DFT results

crystal & symmetry & system & functional & sensitivity of the mean ¹⁹F shielding constant σ to volume expansion [ppm per %] & Ω_max(¹⁹F) [ppm] \\
\hline
MgPdF6 (magnesium palladium fluoride) & R-3, rhombohedral & element: F & DFT (PBEsol) & 0.87 & 168 \\